Computed values

- Ga_i near the a-Al₂O₃/a-InGa₃Zn₂O₈ interface, 1.3 Å into the amorphous InGa3Zn2O8 from interface 1, bonded to 4 O at charge +3, bonded to 1 Ga + 3 O at charge +1: HSE06 (remark: one site in one model; shallow levels aren't counted; includes a wider rearrangement of the stack; the defect moves or rebonds away from this site) Fermi-level-independent charge state in the band gap of amorphous InGa₃Zn₂O₈ 3 e